Simulation summary

We ran rev-vdW-DF2 on a two-dimensional structure of moly disulfide and found that its E_vac − E_CBM is 4.4 eV. When a two-dimensional structure of NiO8Cl2 (-0.5% in-plane biaxial strain) is calculated with RPBE+U, the E_vac − E_CBM is 4.5 eV. We ran BLYP on a two-dimensional structure of VReS4 (+1% in-plane biaxial strain) and found that its E_vac − E_CBM is 4.4 eV. We ran DFT (PBEsol) on a two-dimensional structure of stannous selenide and found that its E_vac − E_CBM is 3.5 eV. When a two-dimensional structure of stannous telluride (uniaxially strained in-plane by +0.75%, normal to a shortest lattice vector) is calculated with RPBE (remark: doubtful: the k-points may have missed a band edge, or a crossing of bands), the E_vac − E_CBM is 3.2 eV. When a two-dimensional structure of tin dibromide is calculated with DFT-LDA, the E_vac − E_CBM is 4.4 eV. We ran PW91 on a sheet of MgCdCl4 (on the lattice of MgZnCl4) and found that its E_vac − E_CBM is 3.7 eV. When a sheet of W2S3Se (-2% biaxial strain in its plane) is calculated with HSE06 hybrid DFT (remark: doubtful), the E_vac − E_CBM is 3.7 eV. We ran DFT (PBE) on a two-dimensional structure of indium sesquiselenide and found that its E_vac − E_CBM is 5.7 eV. We ran DFT (PBEsol) on a two-dimensional structure of In2SeS (uniaxially strained in-plane by +1%, normal to a shortest lattice vector) and found that its E_vac − E_CBM is 4.5 eV. When a two-dimensional structure of arsenious oxide is calculated with PBE+D3, the E_vac − E_CBM is 1.7 eV. When a two-dimensional structure of MgZnAsCl (+0.5% in-plane biaxial strain) is calculated with HSE06 hybrid DFT (remark: doubtful), the E_vac − E_CBM is 3.6 eV. We ran HSE06@PBE on a sheet of Hf2ZrS2Se4 (+2.25% uniaxial strain in its plane, at right angles to a shortest lattice vector) and found that its E_vac − E_CBM is 4.6 eV. We ran DFT (PBEsol) on a sheet of Ge2SSe (+2% uniaxial strain in its plane, at right angles to a shortest lattice vector, other dimensions held) and found that its E_vac − E_CBM is 3.4 eV. When a two-dimensional structure of ScGe2SbS5 (-1% in-plane biaxial strain) is calculated with DFT (PBE) (remark: doubtful), the E_vac − E_CBM is 5.5 eV. When a two-dimensional structure of MgNiCl4 is calculated with DFT (PBEsol), the E_vac − E_CBM is 5.6 eV. When a two-dimensional structure of WMoS2Se2 (+1.6% in-plane biaxial strain) is calculated with DFT (PBEsol), the E_vac − E_CBM is 4.0 eV. We ran HSE06 hybrid DFT on a sheet of InS (-1.6% uniaxial strain in its plane, at right angles to a shortest lattice vector) and found that its E_vac − E_CBM is 4.2 eV. We ran HSE06@PBE on a two-dimensional structure of cadmium dibromide and found that its E_vac − E_CBM is 3.8 eV. When a two-dimensional structure of CdBi2Se4 is calculated with r2SCAN meta-GGA, the E_vac − E_CBM is 4.9 eV. We ran DFT-LDA on a two-dimensional structure of SbInSeTe2 (remark: doubtful) and found that its E_vac − E_CBM is 4.5 eV. When a two-dimensional structure of MnBi2Te4 is calculated with DFT (PBE), the E_vac − E_CBM is 4.0 eV. When a sheet of CdMnCl4 is calculated with DFT (PBEsol), the E_vac − E_CBM is 4.4 eV. We ran MS2 on a two-dimensional structure of arsenic (+1% in-plane biaxial strain) (remark: doubtful: it relaxed to a cell whose proportions differ from the given one's by over 8%) and found that its E_vac − E_CBM is 3.7 eV.